Calculated properties

scandium molybdenum nitride Sc3MoN4 in I-43m, no. 217, temperature: 300, grain: 50 / HSE / 4-phonon scattering normalised by total scattering for heat-transporting modes at 300 K (phonon Boltzmann equation, HSE06 hybrid DFT): 1.4 % / Λ50 at 300 K (phonon BTE, HSE06): 61.9 nm
stannite Cu2HgGeTe4 in I-42m, no. 121, temperature: 300 / HSE / 4-phonon scattering normalised by total scattering for heat-transporting modes at 300 K (phonon Boltzmann equation, HSE06 hybrid DFT): 18.4 % / Λ50 at 300 K (phonon BTE, HSE06): 109.2 nm
yttrium molybdenum oxide YMoO3 in Pnma, no. 62, temperature: 300 / HSE / 4-phonon scattering normalised by total scattering for heat-transporting modes at 300 K (phonon Boltzmann equation, HSE06 hybrid DFT): 24.9 % / Λ50 at 300 K (phonon BTE, HSE06): 4.3 nm
alpha-vanadium(IV) oxide sulfate / HSE06+D3 / 4-phonon scattering normalised by total scattering for heat-transporting modes at 300 K (phonon Boltzmann equation, HSE06 hybrid DFT): 20.3 % / Λ50 at 300 K (phonon BTE, HSE06): 21.4 nm / fraction of bulk lattice thermal conductivity retained at a grain size of 50 nm at 300 K (HSE06): 64.6 %
magnesium thiochromite in C2/m, no. 12, temperature: 300, grain: 50 / HSE / 4-phonon scattering normalised by total scattering for heat-transporting modes at 300 K (phonon Boltzmann equation, HSE06 hybrid DFT): 5.3 % / Λ50 at 300 K (phonon BTE, HSE06): 29.3 nm / fraction of bulk lattice thermal conductivity retained at a grain size of 50 nm at 300 K (HSE06): 57.6 %
strontium chromium rhenium oxide SrCrReO6 in P312, no. 149, temperature: 300 / HSE / 4-phonon scattering normalised by total scattering for heat-transporting modes at 300 K (phonon Boltzmann equation, HSE06 hybrid DFT): 7.0 % / Λ50 at 300 K (phonon BTE, HSE06): 21.8 nm
bismuth iron gallium oxide Bi2FeGaO6 in P1, no. 1, temperature: 300 / HSE / 4-phonon scattering normalised by total scattering for heat-transporting modes at 300 K (phonon Boltzmann equation, HSE06 hybrid DFT): 21.7 % / Λ50 at 300 K (phonon BTE, HSE06): 17.8 nm
sodalite-type tetracalcium trialuminate / HSE / 4-phonon scattering normalised by total scattering for heat-transporting modes at 300 K (phonon Boltzmann equation, HSE06 hybrid DFT): 7.4 %
scandium vanadium oxide ScV2O6 in P2_1, no. 4, temperature: 300 / HSE / 4-phonon scattering normalised by total scattering for heat-transporting modes at 300 K (phonon Boltzmann equation, HSE06 hybrid DFT): 9.6 % / Λ50 at 300 K (phonon BTE, HSE06): 10.2 nm